crystal & space group & case & functional & remark & result \\
\hline
pristine (111) facet of Ni & - & ordered monolayer of the sulfonic acid C4H10O3S (R-SO3H → RSO3* + ½ H2, R = butyl), 3.21 molecules per nm², 1 per cell & optB88-vdW on rev-vdW-DF2 geometries & not checked against measurements; uncertain by about 0.2 μB & change in the ferromagnetic slab's spin moment on coating 0.2 μB per molecule \\
pristine (001) facet of monoclinic-phase ZrO2 & - & ordered monolayer of the carboxylic acid C5H10O2 (R-COOH → RCOO* + H*, R = butyl, H* on a surface anion), 2.48 molecules per nm², 2 per cell & optB88-vdW on rev-vdW-DF2 geometries & not checked against measurements; the surface may rebuild to a lower form; includes a rearrangement of the surface & reaction energy per molecule (from the uncoated surface and the gas, negative if favourable) -2.91 eV \\
N adlayer on the Rh(100) surface & - & 1.16 nm² cell & rev-vdW-DF2 & the surface itself rearranges & mean formation energy per adsorbate (8.6 per nm², against N2(g)) -0.25 eV; mean formation energy per adsorbate (10.3 per nm², against N2(g)) -0.01 eV; mean formation energy per adsorbate (12.0 per nm², against N2(g)) 0.18 eV; mean formation energy per adsorbate (13.8 per nm², against N2(g)) 0.30 eV \\
SrO termination of the clean tetragonal SrTiO3(001) surface & - & etch step F2(g) → 2 F (each on 2 Sr) (F2 breaking its F-F bond), 1.21 nm² cell & RPBE//r2SCAN+rVV10 & not checked against measurements & reaction energy (from the separated reactants to the product) -4.14 eV \\
a-SiBCN (8 at.% H, Si28B24N54C8H10 supercell) & - & reaction B-N + CH3OH → B-OCH3 + H-N of one molecule with one B-N bond, at one 1.45 Å bond picked for a low transition state, with the attacked B bonded to 3 N, and the leaving N to 1 H and 2 B at angles of 104° and 118° to the bond & PBE0-D3(BJ) on r2SCAN+rVV10 geometries & barely checked against measurements; the glass is a bond-switching model; this glass's gap and easiest reactions may be those of defects; probably about 0.2 eV too low, to judge by coupled cluster on molecules; the attacked bond doesn't fully break & transition-state energy (relative to the free gas and the empty glass) -0.77 eV \\
aqueous conversion of [Bi(C2HO4)(H2O)6]²⁺ (dodecahedral, singlet, ligand bound by 2 carboxyl O, protonated at carboxyl O) to [Bi(C2HO4)(H2O)5]²⁺ (pentagonal bipyramidal, singlet, ligand bound by 2 carboxyl O, protonated at carboxyl O) & - & balanced by liquid water; ligand, in any protonation state: oxalate & PBE0-D3(BJ)/SMD//B3LYP-D4 with no outer waters & not checked against measurements & standard Gibbs energy change at 25 °C 5.8 kJ/mol \\
Ru atom inserted into amorphous As2Se3 & - & charge +2, Fermi level at mid-gap, mean over cells' lowest sites & DD-PBE0 on r2SCAN geometries & not checked against measurements; a learned potential made the glass; the guest binds to a flaw of the glass in some cells & solution energy (against a free Ru atom) -5.49 eV \\
α-cristobalite SiO2(101) with a single-silanol density of 4.9 nm⁻² & - & band of the Si-O stretch of O bonded to Hf and Si (mixed with the Hf-O stretch of O bonded to Hf and Si; one mode per cell) at the reacting site after the step O-HfCl(OH)2* + H2O → O-Hf(OH)3* + HCl (earlier: HfCl4 binds at O-H and loses Cl as HCl, then H2O replaces the grafted group's Cl with OH, releasing HCl (twice)), 1.6 nm² cell & GGA-PBEsol & such values missed their lab check in r2SCAN+rVV10; the product may have lower forms & harmonic wavenumber 1025 cm-1 \\
NO adsorbed on bare θ-TaN(0001), ending in Ta & - & coverage 1.12 per nm², intact & RPBE & the surface is metastable, as it has a lower form; at best metastable, as a reacted form is lower in r2SCAN+rVV10 & shortest bond from adsorbate N to surface Ta 2.00 Å \\
a shorted capacitor of tetragonal (P4mm) PbTiO3 (001) between RuO2-ended SrRuO3(001) electrodes & - & 17 cation planes thick, ending in PbO, cubic perovskite SrRuO3 strained to fit the film, abrupt single-domain model, with Ca in place of all the outermost cations at its top interface, polarized away from the top interface & PBEsol on r2SCAN+rVV10 geometries & not checked against measurements; sensitive to spin; a band edge is near the Fermi level in r2SCAN+rVV10, so carriers may spill into the film; a band edge is near the Fermi level in r2SCAN+rVV10, so carriers may spill into the film in the reference capacitor & shift of the top interface's electron barrier from the stoichiometric interface's 0.14 eV \\
hafnium oxide & Pca21 & F_O–Y_Hf, charge -1, spin 1/2, on the O site with 3 Hf at a mean 2.10 Å, about C1 symmetry, nucleus: Hf with 7 O at 2.06 to 2.25 Å, 3.15 Å from the atom with the most spin & HSE06 hybrid DFT & hardly checked against measurements for such a metal; this charge is never the stable one; the electron may be partly the host's own; the orbital term is left out, and may be large; the isotropic part lacks core polarization & principal ¹⁷⁷Hf hyperfine value (smallest in size) -9.13 MHz; principal ¹⁷⁷Hf hyperfine value (middle in size) -13.6 MHz; principal ¹⁷⁷Hf hyperfine value (largest in size) 13.7 MHz \\
nickel monosilicide & Pnma & randomly distributed substitutional Hf on Si sites, 12.0 per 100 lattice sites, or 24% of the Si sites, atoms at rest, averaged over directions & LDA + Kubo-Greenwood on PBEsol geometries & the lattice partly rebuilt itself on relaxing; a cell changed shape, which a film might not allow; not fully relaxed & residual resistivity 198 μΩ cm; residual resistivity per defect concentration 17 μΩ cm per % of sites \\
amorphous In-Ga oxide (In:Ga = 1:1) & - & Ga atom (bonded to 6 O at 1.90 to 2.17 Å), defect-free, quenched sample 5 & r2SCAN with semicore states & such values missed their lab check; a learned potential made the glass & quadrupole coupling C_Q of ⁷¹Ga 11.8 MHz \\
Ir(111), with a quarter layer of O in fcc hollows (2×2) & - & O atom (bonded to H and C, and to Ir of the surface; donating an H bond to O) of intact adsorbed tBuOH, coverage 0.98 per nm² & PBEsol ΔSCF on r2SCAN+rVV10 geometries & not checked against measurements & core-level O 1s binding-energy shift (relative to O bonded to H and C in gaseous tBuOH, after adding the adsorbate-free surface's work function) -0.28 eV \\
A-lanthanum oxide & - & Hf_La–H_i, charge -1, spin 1/2, about Cs symmetry, nucleus: H with 1 Hf at 2.10 Å and 4 La at 2.53 to 2.90 Å, part of the defect, 5.99 Å from the atom with the most spin & PBEsol on HSE06 geometries & a lower, rearranged state exists; the cell is far too small for this state & isotropic ¹H hyperfine coupling a 4.63 MHz; axial ¹H hyperfine coupling b (A∥ = a + 2b) 0.34 MHz; net spin on the atom (in its Voronoi cell) 0.002 electrons \\
wurtzite AlN & P63mc & C on N's site next to Mg on Al's site, charge +1, spin 1/2, about C1 symmetry & HSE06 hybrid DFT & this charge is never the stable one & net spin on all the Al atoms 0.09 electrons; net spin on all the C atoms 0.66 electrons; net spin on all the Mg atoms 0.04 electrons; net spin on all the N atoms 0.21 electrons \\
single Re-for-W substitution in a freestanding 2H-WSe2 monolayer strained in plane to εxx = εyy = +2% & - & - & dielectric-dependent range-separated hybrid r2SCAN & a charge is only barely stable; such values missed their lab check & transition level above valence band (0/-1) 2.17 eV; transition level below conduction band (0/-1) 0.11 eV; transition level relative to the vacuum level (0/-1) -3.67 eV \\
short-circuited metal-insulator-metal stack (metal: Pt(111), insulator: wurtzite AlN(0001)) & - & 8 cation planes thick, fcc Pt strained to fit the film, abrupt single-domain model, with 1/3 N added for each outermost cation at its top interface, polarized away from the top interface & PBEsol on r2SCAN+rVV10 geometries & not checked against measurements; an electrode reconstructed; an electrode reconstructed in the reference capacitor; includes any change in the interface's reconstruction & energy change from the stoichiometric interface (relative to N2 at 0 K, uncorrected) 0.88 eV per N added \\
O diffusion away from the bulk at the Si-terminated TaSi2(10-12) surface & - & the most weakly bound atom of an adsorbed layer of 4.9 O atoms/nm² (5 per cell), with the others left on the surface, from its most stable site 2.15 to 4.3 Å deep to that up to 2.15 Å deep & rev-vdW-DF2 & not checked against measurements; not the effective barrier, as the route passes a lower minimum that would trap the atom & energy of the saddle point relative to the starting site (without zero-point energy) 0.28 eV \\
amorphous InGaZnO4 with 6.9 OH per nm² & - & band of the bend of OH bonded to Ga and In (mixed with the torsion of OH bonded to Si; bend of OH bonded to two Zn; the 3rd highest in wavenumber of 5 such; 2 modes per cell) at the reacting site after the step O-SiH2(NEt2)* + H2O → O-SiH2(OH)* + HNEt2 (earlier: SiH2(NEt2)2 binds at O-H and loses NEt2 as HNEt2), 1.2 nm² cell & r2SCAN+rVV10 & one small patch, and a learned potential made the glass; the product may have lower forms & share of the named motion in the band 29 % \\
H at an interstitial site in amorphous Sn-Zn oxide (Sn:Zn = 1:1 at. ratio) & - & - & HSE06 hybrid DFT & a learned potential made the glass; not checked against measurements; the RPA puts such levels lower in energy & standard deviation over samples of the transition level (+1/-1, between each charge's most stable site, counting only the hydride at -1) 0.08 eV \\
Ge diffusion along the Σ7 (21-30)[0001] symmetric tilt grain boundary in hcp Ru & - & - & r2SCAN meta-GGA & this method missed its lab check & energy of the substitutional Ge above the most stable state of Ge there 0.00 eV; energy of the pair of substitutional Ge and a vacancy on Ru sites above the most stable state of Ge there 0.80 eV; energy of the Ge interstitial or interstitialcy above the most stable state of Ge there 1.29 eV \\
Al(CH3)_ad on the RhAl(110) facet terminated by both Al and Rh and already bearing C adatoms at an areal density of 8.9 nm⁻² & - & 1.01 nm² cell & optB88-vdW//rev-vdW-DF2 & the same calculation in rev-vdW-DF2 missed its lab check on clean surfaces; the surface itself rearranges; the layer rearranges into a lower form than its reference; may include a further rebuilding of the surface; the layer is metastable & formation energy (against Al(s), CH4(g) and H2(g)) -1.87 eV; change in adsorption energy from the clean surface (positive if weaker) -0.84 eV \\
β-gallium oxide & C2/m & Be_Ga–C_O, in its lowest form at each charge & r2SCAN meta-GGA & the pair may not be bound; not checked against measurements & transition level above valence band (+1/-1) 2.24 eV; pressure coefficient of the transition level's height above the valence band (+1/-1) -13 meV/GPa; pressure coefficient of the transition level's depth below the conduction band (+1/-1) 59 meV/GPa \\